DFT results

Formula	Space group	Method	Electronic density of states near the Fermi level (within about 0.2 eV) [states/eV per atom]
orthorhombic PtGe	-	r2SCAN+rVV10	0.246
Ni3Cu3Sn2	Pmm2	DFT (PBE)	0.518